{"compound": "beta-BMn", "experimental value": "saturation moment per atom 0.96 μB", "method": "LDA (VWN)", "magnetization M [μ_B/atom]": 0.86}